Computed values

CoSn2 (space group I4/mcm), Cr substituting for Co, 1 in 8
functional: PBEsol+DMFT
maximum PM-phase persistent d-shell moment: 3.099 μ_B
instantaneous d-shell moment (maximum over sites): 3.439 μ_B

tetragonal MnCo4 (space group I4/m), (1 0 0) surface, 8.2 Å film
functional: PBEsol+DMFT
maximum PM-phase persistent d-shell moment: 3.818 μ_B
instantaneous d-shell moment (maximum over sites): 3.922 μ_B